First-principles data

PBE+D3(BJ) run on monoclinic ordered In0.6Al0.4Sb (space group C2, no. 5) finished: computed band gap = 0.4 eV
GLLB-SC run on tetragonal BaCdPF (space group P4/nmm, no. 129), +3% biaxial strain in the (001) plane finished: computed band gap = 1.6 eV
RPBE run on hexagonal GaTaC2 (space group P63mc, no. 186) finished: computed band gap = 0.7 eV
DFT (PBE) run on orthorhombic BAlNP (space group Pmc21, no. 26) finished: computed band gap = 0.9 eV
DFT (LDA) run on hexagonal TlGaSeTe (space group P-6m2, no. 187), -1.5% uniaxial strain along [1-100] finished: computed band gap = 0.0 eV
optB88-vdW run on ZrSiC2 (space group P3m1) finished: computed band gap = 0.6 eV
GFN1-xTB (tight binding) run on ZrPtSe4 (space group P-3m1), +1.6% biaxial strain in the (0001) plane, other dimensions held (remark: doubtful: it relaxed to a cell whose proportions differ from the given one's by over 8%) finished: computed band gap = 0.0 eV
DFT (r2SCAN) run on orthorhombic ordered Sn0.5Ge0.5 (space group Pmna, no. 53), -0.5% biaxial strain in the (001) plane finished: computed band gap = 0.0 eV